First-principles data

According to DFT-r2SCAN, CuPtF$_6$ in #9 has a magnetisation of 0.12 T.
According to DFT-r2SCAN, Zr$_6$Cu$_5$Ga in #71 has a magnetisation of 0.20 T and a spin polarisation at Fermi level of -51 %.
According to r2SCAN+U, Cs$_2$LiPuCl$_6$ in #225 has a magnetisation of 0.19 T.
According to DFT-r2SCAN, TlPdPu$_2$S$_4$ in #63 has a magnetisation of 0.55 T and a spin polarisation at Fermi level of 81 %.
At the DFT-r2SCAN level, KEuGe$_2$O$_6$ in #15 shows a magnetisation of 0.47 T.